| Formula | Case | Functional | Result |
|---|---|---|---|
| Si(100)-(2×1), with one H on each dimer atom | etch step (*Si)2(*SiH)SiH + HF(g) + H2O(g) → (*Si)2SiHF + *SiH2 + H2O(g) (HF breaking the Si-Si dimer bond, with H2O as the proton's relay), 1.18 nm² cell | r²SCAN+rVV10 | silicon-fluorine distance in the transition-state geometry, for the bond that forms 1.69 angstrom; oxygen-hydrogen distance in the transition-state geometry, for the bond that forms 1.02 angstrom; silicon-hydrogen distance in the transition-state geometry, for the bond that forms 2.15 angstrom; r(F-H) at the TS, bond broken 1.48 angstrom; r(O-H) at the TS, bond broken 1.04 angstrom; Si-Si distance at the transition state, a bond that the reaction breaks 3.37 angstrom |
| dissociative ionization of gaseous CCl2BrI into CClBrI + Cl⁺ + 2 e⁻ by electron impact | - | r²SCAN-D4//ωB97X-D3(BJ) | E_th (thermochemical, 0 K) 15.71 eV |